Calculated properties

Formula	System	Theory	Remark	Harmonic O-H stretching frequency [cm-1]	Length of the O–H bond [angstrom]	QB(H) [e]
interstitial H in amorphous In-Ga oxide (In:Ga = 3:1)	charge -1, as a hydroxyl whose O is bonded to Ga at 2.24 Å, In at 2.26 Å, In at 2.28 Å, with the next O 2.19 Å from H	DFT (r2SCAN)	a learned potential made the glass; this method's wavenumbers just missed their lab check	3656	0.969	0.56
H_i defect in amorphous In-Ga-Zn oxide, cation ratio In:Ga:Zn = 2:3:1	charge -1, as a hydroxyl whose O is bonded to Ga at 1.95 Å, Zn at 2.01 Å, with the next O 1.88 Å from H	DFT (r2SCAN)	a learned potential made the glass; this method's wavenumbers just missed their lab check	3391	0.982	0.61
H_i in low-density a-InGaZnO4 (ρ = 5.53 g/cm³)	charge +1, as a hydroxyl whose O is bonded to Ga at 1.88 Å, Zn at 2.00 Å, with the next O 2.05 Å from H	DFT (r2SCAN)	a learned potential made the glass; this method's wavenumbers just missed their lab check	3570	0.975	0.60